With VASP (PBEsol), we obtain for aluminum-doped 4H-SiC with a doping concentration of 10^18.6 cm⁻³, grown at 1600 °C, an anion share of 1 and a hydrogen pressure of 10^−1 bar (remark: hydrogen from H2 or its compound with the anion, whichever gives it the lower chemical potential; in holes, at the solubility limit) a common logarithm of the doping limit per cubic centimetre of 19.63.
With VASP (PBEsol), we obtain for CuGaS2 grown at 900 °C (anion share 1, Cu share 1) with Zn at a doping level of 10^20 cm⁻³ (remark: in holes, at the solubility limit) a common logarithm of the doping limit per cubic centimetre of 20.97.
With our DFT code (r2SCAN), we obtain for WS2:Nb ([Nb] = 10^20.61 cm⁻³, growth temperature 1100 °C, anion share 0.9) (remark: in holes, at the solubility limit) a common logarithm of the doping limit per cubic centimetre of 20.87.
With VASP (PBEsol), we obtain for BP, doped with 10^17.4 cm⁻³ Si, grown at 1100 °C with anion share 0 (remark: in holes, at the solubility limit) a common logarithm of the doping limit per cubic centimetre of 19.66.
With HSE (33% exact exchange) defect energies with mass action, we obtain for ZnTe:Li ([Li] = 10^17.65 cm⁻³, growth temperature 680 °C, anion share 1) (remark: in holes, at the solubility limit) a common logarithm of the doping limit per cubic centimetre of 19.15.
With our DFT code (r2SCAN), we obtain for MoSe2, doped with 10^20.7 cm⁻³ Nb, grown at 1100 °C with anion share 0.88 and 10^−4 bar of hydrogen, annealed at 675 °C (remark: in holes, at the solubility limit) a common logarithm of the doping limit per cubic centimetre of 20.88.
Calculations on WSe2:Nb ([Nb] = 10^19 cm⁻³, growth temperature 1100 °C, anion share 0.75) with our DFT code (r2SCAN) (remark: in holes, at the solubility limit) yield a common logarithm of the doping limit per cubic centimetre of 21.08.
Calculations on InSe:Zn ([Zn] = 10^17.6 cm⁻³, growth temperature 350 °C, anion share 0.75) with VASP (PBEsol with hybrid band edges) (remark: in holes, at the solubility limit) yield a common logarithm of the doping limit per cubic centimetre of 3.170.
With VASP (PBEsol with hybrid band edges), we obtain for SnS:Na ([Na] = 10^16.3 cm⁻³, growth temperature 300 °C, anion share 1) (remark: in holes, at the solubility limit) a common logarithm of the doping limit per cubic centimetre of 19.70.
With VASP (PBEsol with hybrid band edges), we obtain for a solid solution of 50 mol% ZnTe in CdTe, P-doped at a level of 10^20 cm⁻³, grown under hydrogen (10^0 bar, 1000 °C, anion share 0) and thermally annealed at 400 °C (remark: in holes, at the solubility limit) a common logarithm of the doping limit per cubic centimetre of 18.94.
With our DFT code (r2SCAN), we obtain for GaSb with a GaAs content of 46% and beryllium doping of 10^19.62 cm⁻³, for a growth temperature of 700 °C and an anion share of 0.59 (remark: in holes, at the solubility limit) a common logarithm of the doping limit per cubic centimetre of 20.54.
Calculations on ZnTe:As ([As] = 10^19.9 cm⁻³, growth temperature 1000 °C, anion share 0.2) with our DFT code (r2SCAN) (remark: in holes, at the solubility limit) yield a common logarithm of the doping limit per cubic centimetre of 20.50.
With HSE (33% exact exchange) defect energies in mass action, we obtain for GaP:Zn ([Zn] = 10^17.24 cm⁻³, growth temperature 710 °C, anion share 0.5) (remark: in holes, at the solubility limit) a common logarithm of the doping limit per cubic centimetre of 18.55.
With VASP (PBEsol with hybrid band edges), we obtain for the 4H polytype of SiC containing 10^17 Al dopant atoms/cm³ after growth at 2200 °C with anion share 0.8 (remark: in holes, at the solubility limit) a common logarithm of the doping limit per cubic centimetre of 17.88.
Calculations on Si, doped with 10^20.04 cm⁻³ B, grown at 1200 °C with VASP (PBEsol with hybrid band edges) (remark: in holes, at the solubility limit) yield a common logarithm of the doping limit per cubic centimetre of 19.95.
With VASP (PBEsol), we obtain for GaAs with a GaP content of 25% and zinc doping of 10^20.7 cm⁻³, for a growth temperature of 1000 °C and an anion share of 0 (remark: in holes, at the solubility limit) a common logarithm of the doping limit per cubic centimetre of 20.13.
With HSE (25% exact exchange in Si, 33% in Ge) defect energies with mass action, we obtain for 550 °C-grown Ge with 10^20.3/cm³ Ga doping (remark: in holes, at the solubility limit) a common logarithm of the doping limit per cubic centimetre of 20.40.
Calculations on GaSb doped to 10^19.7 cm⁻³ with zinc, grown at 700 °C in 10^−2.5 bar of hydrogen with the anion chemical potential a fraction 0.5 of the way from the anion-poor to the anion-rich limit, and subsequently annealed at 375 °C with our DFT code (r2SCAN) (remark: in holes, at the solubility limit) yield a common logarithm of the doping limit per cubic centimetre of 20.72.
With our DFT code (r2SCAN), we obtain for GaAs doped to 10^17 cm⁻³ with beryllium, grown at 650 °C in 10^−1 bar of hydrogen with the anion chemical potential a fraction 0.4 of the way from the anion-poor to the anion-rich limit, and subsequently annealed at 550 °C (remark: in holes, at the solubility limit) a common logarithm of the doping limit per cubic centimetre of 20.25.
Calculations on 1100 °C-grown Si with 10^16.95/cm³ Zn doping with our DFT code (r2SCAN) (remark: in holes, at the solubility limit) yield a common logarithm of the doping limit per cubic centimetre of 16.90.
Calculations on GaAs doped with carbon to 10^15.5 atoms/cm³ and grown at a temperature of 550 °C (anion share 0.6) with VASP (PBEsol) (remark: in holes, at the solubility limit) yield a common logarithm of the doping limit per cubic centimetre of 16.40.
With VASP (PBEsol), we obtain for beryllium-doped AlAs (10^19.12 cm⁻³) codoped with tellurium (10^19.1 cm⁻³) and grown at T = 900 °C with anion share 0.1 (remark: in holes, at the solubility limit) a common logarithm of the doping limit per cubic centimetre of 19.05.
Calculations on a solid solution of 10 mol% BP in BAs, Be-doped at a level of 10^18.75 cm⁻³, grown under hydrogen (10^−3 bar, 900 °C, anion share 0.25) and thermally annealed at 575 °C with VASP (PBEsol with hybrid band edges) (remark: in holes, at the solubility limit) yield a common logarithm of the doping limit per cubic centimetre of 19.15.
Calculations on SiGe:B (10% Ge, N_B = 10^18.5 cm⁻³, T_growth = 900 °C) with VASP (PBEsol with hybrid band edges) (remark: in holes, at the solubility limit) yield a common logarithm of the doping limit per cubic centimetre of 19.35.